DFT results

At the BLYP level, Sn2SiGeO8 (I-4m2) shows an average volume per atom of 12.2 Å3/atom.
At the HSE06 level, Ti4SiBi2(101) (I4/mcm) (11.1-Å-thick slab) shows a N(E) within ~0.2 eV of EF of 0.528 states/eV per atom.
According to r2SCAN, TaPd7 (C2/m) has a N(E) within ~0.4 eV of EF of 0.531 states/eV per atom.
According to r2SCAN, ZrPtGa2(001) (Pnma) (14.8-Å-thick slab) has a work function of 4.03 eV.
According to PBEsol, a slab model of the (001) surface of rhodium (roughly 9 Å in thickness, outermost Rh sites occupied by Ni) has a net magnetization of 0.41 μB/atom.
At the PBEsol level, magnesium-site zinc (Zn_Mg) in Sr2MgAg (P4/mmm) (1 out of 8) shows a substitution energy E_sub of -0.05 eV.
According to PBEsol, MgRuIn2 (Cmcm) has an average volume per atom of 19.3 Å3/atom.
At the r2SCAN level, Pd5Sn2(110) (Ibam) (11.5-Å-thick slab) shows a work function of 4.65 eV.
According to TM, Pb3Sn2SeTe4 (Imm2) (remark: doubtful: it includes the strain energy of another functional's geometry) has an enthalpy of formation of -0.37 eV atom⁻¹.
According to MACE-MPA-0 (machine-learned potential), sulfur-site antimony (Sb_S) (site 1 of 2) in 4Hb-tantalum disulfide (1 out of 24) (remark: doubtful: it includes the strain energy of another functional's geometry) has a substitution energy E_sub of 1.87 eV.
At the SCAN level, ruthenium-site tungsten (W_Ru) in B2 ruthenium aluminide (1 out of 32) shows a N(E) within ~0.4 eV of EF of 0.679 states/eV per atom.
According to r2SCAN, neutral antisite phosphorus on the antimony sublattice (P_Sb) in Ca2Sc2Sb2P (I4/mmm) (35-atom simulation cell, with respect to the elemental phases) has a defect formation enthalpy ΔHf of 0.14 eV.
According to MACE-MPA-0 (machine-learned potential), TaNi4P2 (P42/mnm) has a K0 of 196 GPa.
According to LDA, Zr2Co2Ni (Immm) has a N(E) within ~0.4 eV of EF of 1.168 states/eV per atom.
At the PBEsol level, a slab model of the (001) surface of Sr2TcO4 (approximately 13 Å thick) shows a N(E) within ~0.2 eV of EF of 0.334 states/eV per atom.
At the PBEsol level, the (11-20) surface of NiAs-type TiSe (P63/mmc) (10.1 Å film) shows a work function of 3.84 eV.
According to GFN1-xTB (tight binding), Ge2Si5C (P3m1) has a N(E) within ~0.4 eV of EF of 0.170 states/eV per atom.
According to PBEsol, Hf3ZrBi2As2 (P3m1) has a K0 of 113 GPa.
At the PBEsol level, rock-salt cerium antimonide(001) (9.4-Å-thick slab) shows a specific surface energy of 0.69 J/m^2.
At the PBEsol level, Ca2Mg3InZn8 (P-4m2) (remark: doubtful) shows a N(E) within ~0.4 eV of EF of 0.298 states/eV per atom.
According to HSE06, CdHg2Zn2Se5(11-20) (R3m) (4.2-Å-thick slab) has an average distance from each atom to its closest neighbor of 2.484 Å, a film thickness t from the outermost nuclear positions of 2.732 Å and a shortest interatomic distance of 2.383 Å.
At the SevenNet-0 (machine-learned potential) level, SrNiSiN (P4/nmm) (remark: doubtful: it relaxed to a cell whose proportions differ from the given one's by over 8%) shows a lowest optical phonon frequency at Γ (imaginary shown as negative) of 92.38 cm^-1.
According to PET-MAD-S 1.6 (machine-learned potential), Rb2ScAlF4Cl4 (I4/mmm) has a shear sound speed (polycrystalline) of 3.016 km/s and a Debye temperature (elastic) of 361.2 K.
At the r2SCAN level, the (110) surface of NiCuAl2 (P4/mmm) (4.1 Å film) shows an average distance from each atom to its closest neighbor of 2.458 Å, a film thickness t from the outermost nuclear positions of 2.116 Å and a shortest interatomic distance of 2.427 Å.